Computed values

(2×1)-reconstructed Si(100) surface with each dimer atom capped by a single H, etch step (*Si)2SiH2 → the surface without it + SiH2(g) (SiH2 leaving; once the site has reacted with 1 H2), cell area 1.18 nm² by r²SCAN+rVV10 -> zero-point correction to the reaction energy (to the separated products) -0.20 eV
2V_Se (adjacent, same sublayer) in free-standing monolayer 1T-SnSe$_2$ by r²SCAN+rVV10 (remark: depends on the cell's size; a carrier spreads over the cell; not checked against measurements) -> pair binding energy for neutral defects (isolated defects minus complex) 0.54 eV
thermal Ru ALD on Ru(0001) using Ru(C$_6$H$_6$)(chd) followed by O$_3$, doses: 10 Pa for 2 s then 100 Pa for 10 s, with 5 s purges, chd: 1,3-cyclohexadiene by a mean-field microkinetic model on r²SCAN+rVV10//rev-vdW-DF2 (worse than guessing on published processes) (remark: this model missed its lab check; depends on steps whose barriers are unknown; the model has no sink for the precursor's carbon, so any that stays limits growth; no sign that the precursor is stable) -> ALD process window, max. temperature (50–400 °C scanned) 400 °C
amorphous InGaZnO4 (cooled at 270 K/ps), O atom (bonded to 3 In; 3.64 Å from the defect) at interstitial H (charge -1; as a hydroxyl; nearest metals Ga at 2.6 Å, Zn at 2.6 Å, Ga at 2.7 Å, Zn at 2.7 Å and In at 3.0 Å) by r2SCAN meta-GGA (remark: such values missed their lab check; a learned potential made the glass; it may ionize in a larger cell; metals trap two of the electrons, and in HSE06 such forms are almost never as stable as charge +1; includes a lasting rearrangement of the glass) -> ¹⁷O NMR quadrupolar coupling parameter C_Q 5.53 MHz, asymmetry parameter of the nuclear quadrupole interaction 0.32
unsupported 7-cation-layer (011) slab cleaved from ferroelectric o-ZrO$_2$ (Pca21), bulk polarization along c, pristine surfaces by r²SCAN+rVV10 (remark: not checked against measurements; it may have no barrier to the lower form; only metastable; the k-mesh can miss a band edge) -> IP of the P+ surface 4.62 eV, ionisation energy at the polarisation's negative face 6.25 eV, E$_{ea}$ (positively polarised face) 1.89 eV, EA (negative polar face) 3.51 eV, theoretical band gap E$_g$ (counting any surface states) 2.74 eV
amorphous Si$_3$N$_4$, surface groups: 4.3 NH$_2$/nm² + 4.3 NH/nm², reaction [C5H7O2]* + Mo(C6H6)2 → [C5H7O2]Mo(C6H6)* + C6H6 at a full inhibitor layer of acetylacetone (enol) (bound by Hacac + NH2* → C5H7O2* + NH3; 3.4 per nm²), surface cell area 1.16 nm², p = 10 Pa by transition-state theory on HSE06-D3(BJ)//r²SCAN+rVV10 (remark: not checked against measurements; from a constrained structure, not a true saddle; its edge-sharing tetrahedra may be unusually reactive; one patch of a glass that a learned potential made; the slab has a lower form; the top may be a constrained point on the way into the layer; with estimated vibrations) -> log10 of the back-reaction rate constant in s⁻¹ at 250 °C 8.0
an isolated pair of neutral Ar and Hg atoms, lowest electronic state found, relative to the separate atoms by scalar-relativistic ωB97M-V (remark: not checked against measurements) -> E$_{int}$ at R = 0.7 Å 677.4 eV, E$_{int}$ at R = 0.8 Å 408.2 eV, E$_{int}$ at R = 0.9 Å 253.5 eV, E$_{int}$ at R = 1 Å 163.1 eV, E$_{int}$ at R = 1.1 Å 108.1 eV, E$_{int}$ at R = 1.2 Å 73.11 eV
aqueous H3P2O7⁻, singlet, protonated at phosphoryl O ×3; ligand, in any protonation state: pyrophosphate by B3LYP-D4/C-PCM with no outer waters -> highest harmonic frequency 3748 cm-1
In-Ga-Zn oxide (amorphous, 1:3:2 metal atomic ratio), O atom (bonded to 2 Ga and 1 Zn; 2.83 Å from the defect) at interstitial H (charge -1; as H on metal; nearest metals Ga at 1.6 Å, Ga at 2.4 Å, Zn at 2.4 Å, Ga at 2.8 Å and Zn at 2.9 Å) by r2SCAN meta-GGA (remark: not checked against measurements; a learned potential made the glass; usually not the lowest form at this charge; includes a lasting rearrangement of the glass; without the cell's charged background, about 0.2 eV higher per unit of positive charge; with the core hole its sign may differ) -> initial-state O 1s core-level binding energy shift relative to the O average in the defect-free film 0.13 eV, initial-state O 1s core-level binding energy shift relative to the same atom in the defect-free structure 0.05 eV
α-cristobalite SiO2(101) with 4.9 single silanols per nm², Zr atom (in Cl3H2HfO3Zr; bonded to 3 O, and to 2 O of the surface) of the adsorbed product of the step Zr-O-H* + HfCl4 → Zr-O-HfCl3* + HCl (earlier: ZrCl4 binds at O-H and loses Cl as HCl, then H2O replaces the grafted group's Cl with OH, releasing HCl (three times)), coverage 0.61 per nm² by PBEsol ΔSCF on r²SCAN+rVV10 geometries (remark: its lab check passed, but had no case like this; its calibration, in a metal, may not carry over; the product may have lower forms; less sure for a transition metal in a compound) -> Zr 3d5/2 core-level binding energy (CLBE, from the surface's pre-adsorption vacuum level, aligned to one measured peak) 188.10 eV
F in the Σ5 (001) twist grain boundary of FCC Ir, Γ = 1/0.74 atoms/nm² by DFT (PBEsol) (remark: only its sign in r2SCAN was checked against measurements) -> effect of solute on work of separation, per solute atom, Rice-Wang (positive = cohesion-enhancing, negative = embrittling), without solute rearrangement to other surface sites -2.57 eV
In-Ga-Zn oxide (amorphous, 1:1:2 metal atomic ratio), O atom (bonded to 2 In and 2 Zn; 3.26 Å from the defect) at interstitial H (charge -1; as H on metal; nearest metals Zn at 1.7 Å, In at 2.0 Å, Zn at 2.5 Å, Ga at 3.1 Å and Zn at 3.1 Å) by LAK on r²SCAN geometries (remark: such values missed their lab check; a learned potential made the glass; usually not the lowest form at this charge) -> ¹⁷O NMR quadrupolar coupling parameter C_Q -3.70 MHz
In-Ga-Zn oxide (amorphous, 5:1:3 metal atomic ratio), O atom (bonded to 4 In; 2.71 Å from the defect) at an O vacancy (charge 0; the missing O was bonded to 4 In; nearest metals In at 1.8 Å, In at 2.2 Å, In at 2.3 Å, In at 2.5 Å and In at 3.7 Å) by HSE06 on r²SCAN geometries (remark: such values missed their lab check; a learned potential made the glass) -> ¹⁷O NMR quadrupolar coupling parameter C_Q 3.08 MHz
single aluminum solute atom on a substitutional site 2.1 Å below the (110) surface of molybdenum by r²SCAN+rVV10 on rescaled rev-vdW-DF2 geometries (remark: the same calculation in rev-vdW-DF2 missed its lab check on pure metals) -> substitution energy E$_{sub}$ (Al on the Mo site, elemental solid reference states) -0.49 eV, segregation energy relative to the equivalent site 4.4 Å below the surface (negative if this site is favored) 0.14 eV
reaction Si2H6* → 2 SiH3* on Si-terminated CoSi2(111) precovered with 16.1 Si per nm², supercell area of 1.12 nm² by r²SCAN+rVV10//rev-vdW-DF2 (remark: the same calculation in rev-vdW-DF2 missed its lab check on clean surfaces' barriers) -> barrier height from the adsorbed reactant to the transition state 1.00 eV, reverse activation barrier from the separately adsorbed products 2.41 eV, apparent activation energy relative to the gas-phase reactant 0.66 eV, ΔΔE_TS (covered − clean, each vs. gas phase) 0.27 eV
RuAl(110) with 1.0 Br per nm² on its terrace, etch step *AlBr + *Br → AlBr2(g) (the Al is an adatom, and takes Br from the terrace), 1.00 nm² cell by transition-state theory on r²SCAN+rVV10 (remark: not checked against measurements; a higher saddle may lie on the way; its electronic state is in doubt; r2SCAN+rVV10's magnetism here may be an artefact; the products lie above the transition state) -> log10(k/s⁻¹) for barrier crossing at 25 °C 4.0, log10(k/s⁻¹) for barrier crossing at 250 °C 7.5, log10(k/s⁻¹) for barrier crossing at 600 °C 9.4
transition state for C diffusion into Al/Ni-terminated NiAl(110), carbon coverage 1.4 nm⁻², connecting the most favorable sites on the surface and at most 2.15 Å beneath it by rev-vdW-DF2 -> lower transverse-mode frequency of carbon in the rigid-lattice approximation 632 cm-1, higher frequency of the two C modes orthogonal to the reaction coordinate in a rigid host 646 cm-1
gas-phase unimolecular decomposition of the MoO$_2$(OH) cation to the MoO$_2$ cation and neutral OH by ωB97M-V//ωB97X-D3(BJ) (remark: not checked against measurements) -> energy of dissociation at 0 K 4.44 eV
Rh (space group Fm-3m), jump of one solute Si atom into a neighboring Rh vacancy, 2.69 Å jump with fractional vector 0, 0.5, 0.5 by LAK + a wind-force scattering model (remark: the same calculation in r2SCAN missed its lab check; its sign is often wrong in transition metals) -> wind effective charge–resistivity product K for current along the hop direction (negative if the atom is pushed with the electrons) 64 μΩ·cm
h-BN (space group P63/mmc), F on N's site by HSE06 hybrid DFT (remark: the host's gap may be too narrow) -> transition level ε(0/2+) measured from the VBM 1.69 eV, transition level ε(0/2+) measured down from the CBM 3.83 eV, transition level ε(−/0) measured from the VBM 5.00 eV, transition level ε(−/0) measured down from the CBM 0.51 eV
coincidence interface of Si-terminated CoSi2(111) with β-Si3N4(0001), 4:1 coincidence cell, rotation angle 0°, Si$_3$N$_4$ strained by -1.2% and -1.2% by RPBE (remark: the same calculation in r2SCAN missed its lab check; an idealized interface) -> work of adhesion 2.40 J m-2
amorphous In-Ga oxide (In:Ga = 3:1), H atom (neighbours In at 1.73 Å (which has 5 O), In at 2.09 Å (5 O); nearest O at 2.39 and 2.69 Å) at an O vacancy holding one H (charge +1; as H on metal; the missing O was bonded to 4 In; nearest metals In at 2.1 Å, In at 2.2 Å, In at 2.3 Å, In at 3.0 Å and Ga at 3.3 Å) by r2SCAN meta-GGA (remark: such values missed their lab check, which had only other elements; a learned potential made the glass) -> ²H NMR quadrupolar coupling parameter C_Q 0.059 MHz, asymmetry parameter of the nuclear quadrupole interaction 0.49
cobalt monosilicide (space group P2$_1$3) by PBEsol on rescaled r²SCAN geometries (remark: not checked against measurements) -> bulk ballistic conductance per unit area along [100] at 300 K 0.0757 ×10¹⁵ S/m²
adsorption structure of SiHCl$_3$ on bare, non-hydroxylated β-Ga$_2$O$_3$(010), molecular adsorption, coverage 0.73 nm⁻² by r²SCAN+rVV10 (remark: not checked against measurements; the surface is metastable, as it has a lower form; at best metastable, as a reacted form is lower in r2SCAN+rVV10) -> E$_{ads}$ (negative for stable adsorption) -2.04 eV
reaction SiIN(CH3)2* → N(CH3)2* + SiI* on Si/Ti-terminated C54-TiSi2(131) (axes a < b < c) by r²SCAN+rVV10//rev-vdW-DF2 (remark: the same calculation in rev-vdW-DF2 missed its lab check; a bond is so stretched that an adsorbate may be little more than its pieces; the barrier may be far too high, as the path may not begin at the reactant's lowest pose) -> barrier height from the adsorbed reactant to the transition state 2.10 eV
wurtzite GaN (space group P63mc), Li on Ga's site next to interstitial H, charge -1, C3v symmetry, local vibrational mode: the highest of 6, mainly a stretch of N-H by HSE06 at r²SCAN's lattice -> harmonic wavenumber 3610 cm-1
reactant complex of the gas-phase oxidative addition Rh(C2H4)Cp + CH3OH → RhH(C2H4)(CH3O)Cp, spin multiplicity 1 by r²SCAN-D4//ωB97X-D3(BJ) (remark: not checked against measurements) -> enthalpy relative to the separated reactants at 298 K -71.6 kJ/mol
In-Ga-Zn oxide (amorphous, 3:2:1 metal atomic ratio), Zn atom (bonded to 4 O; 3.85 Å from the defect) at an O vacancy (charge 0; the missing O was bonded to 2 In and 2 Ga; nearest metals In at 2.1 Å, In at 2.1 Å, Ga at 2.1 Å, Ga at 2.4 Å and In at 3.5 Å) by HSE06 on r²SCAN geometries (remark: such values missed their lab check; a learned potential made the glass) -> ⁶⁷Zn quadrupolar coupling constant C_Q 21.0 MHz
α-Al2O3 (space group R-3c), Br on O's site, net spin 0 μB at charge +1 and 1 μB at charge 0 by HISS (remark: one charge is never the lowest (negative U); such values missed their lab check) -> optical ionization energy (vertical) for electron detrapping from charge 0 3.97 eV, vertical emission energy for recombination of a valence band hole with the defect in charge state 0 5.48 eV
oxygen vacancy (V_O) close to the interface between amorphous SiO$_2$ and amorphous InGaZnO$_4$ (model 2), mixed Ga/In/Zn coordination (1/1/2), 5.2 Å inside a-InGaZnO$_4$ from interface 1 by HSE06 hybrid DFT (remark: one site in one model; the glass itself may hold the carrier; a nearby site is lower; a lower state of another sort isn't counted; not converged with the cell's size; a lower structure may be missing; this method missed its lab check; includes rebonding) -> 1D configuration coordinate offset ΔQ, charge states +2/0 19.5 amu^½ Å
gaseous Ru(iPrCp)2, name: bis(isopropylcyclopentadienyl)ruthenium by ωB97M-V//ωB97X-D3(BJ) -> positive-ion energy change on relaxing from the neutral's geometry -0.22 eV
an O dangling bond (backed by one Si) near the interface of SiO2 on Si(001) (model 3), 5.4 Å into the amorphous SiO2 from interface 1 by HSE06 hybrid DFT (remark: one site in one model; one charge is only metastable; this method missed its lab check) -> defect level (0/-1) above E$_V$ of silicon -0.10 eV, trap depth below the Si conduction band, 0/-1 transition 1.23 eV, ε(0/-1) − E$_{VBM}$, a-SiO$_2$ 3.66 eV, E$_C$ − E$_t$ (0/-1, a-SiO$_2$) 3.81 eV